PtMgGe2 [Cmcm]; r2SCAN meta-GGA; average Bader volume of Mg: 6.4 Å3; average Bader volume of Pt: 25.5 Å3; average Bader volume of Ge: 19.0 Å3
PdC10N2H10I2 [C2/m]; r2SCAN+rVV10; average Bader volume of N: 11.6 Å3; average Bader volume of H: 6.6 Å3; average Bader volume of Pd: 21.4 Å3; average Bader volume of C: 10.8 Å3; average Bader volume of I: 49.1 Å3
Sn2CrZr6 [P-62m]; r2SCAN meta-GGA; average Bader volume of Zr: 18.9 Å3; average Bader volume of Cr: 24.0 Å3; average Bader volume of Sn: 31.2 Å3
LaMg2In3 [P63/mmc]; r2SCAN meta-GGA; average Bader volume of La: 26.0 Å3; average Bader volume of Mg: 9.6 Å3; average Bader volume of In: 36.7 Å3
CaPd2P [Pnma]; r2SCAN meta-GGA; average Bader volume of Ca: 12.6 Å3; average Bader volume of Pd: 19.6 Å3; average Bader volume of P: 17.3 Å3
Ag3MnCr8S16 [R3m]; r2SCAN meta-GGA; average Bader volume of Ag: 20.5 Å3; average Bader volume of Mn: 13.7 Å3; average Bader volume of Cr: 9.8 Å3; average Bader volume of S: 22.9 Å3
Zn5SrBa4 [P4/mmm]; r2SCAN meta-GGA; average Bader volume of Ba: 31.2 Å3; average Bader volume of Sr: 22.6 Å3; average Bader volume of Zn: 36.5 Å3
Ca8MgCu2 [C2/m]; r2SCAN meta-GGA; average Bader volume of Ca: 21.6 Å3; average Bader volume of Mg: 73.9 Å3; average Bader volume of Cu: 60.0 Å3
ZnPtNb [P63/mmc]; r2SCAN meta-GGA; average Bader volume of Nb: 13.7 Å3; average Bader volume of Pt: 20.6 Å3; average Bader volume of Zn: 11.5 Å3
Zn2RhNb [F-43m]; r2SCAN meta-GGA; average Bader volume of Nb: 14.0 Å3; average Bader volume of Rh: 18.9 Å3; average Bader volume of Zn: 12.8 Å3
Ag2Eu3 [P4/mbm]; r2SCAN meta-GGA; average Bader volume of Eu: 27.5 Å3; average Bader volume of Ag: 35.6 Å3
AlGa2Fe6 [C2/m]; r2SCAN meta-GGA; average Bader volume of Fe: 13.0 Å3; average Bader volume of Ga: 13.5 Å3; average Bader volume of Al: 7.9 Å3
Sc3AgO [Cmcm]; r2SCAN meta-GGA; average Bader volume of Sc: 13.0 Å3; average Bader volume of Ag: 32.9 Å3; average Bader volume of O: 12.8 Å3
hafnium diarsenide [I4/mcm]; r2SCAN meta-GGA; average Bader volume of Hf: 13.7 Å3; average Bader volume of As: 22.2 Å3
Ir2Rh3Y2B4 [Fmmm]; r2SCAN meta-GGA; average Bader volume of Y: 14.5 Å3; average Bader volume of Rh: 16.8 Å3; average Bader volume of Ir: 17.9 Å3; average Bader volume of B: 8.5 Å3
Ca2AgAu4Sn3 [P-4m2]; r2SCAN meta-GGA; average Bader volume of Ca: 15.8 Å3; average Bader volume of Ag: 21.4 Å3; average Bader volume of Au: 27.8 Å3; average Bader volume of Sn: 23.9 Å3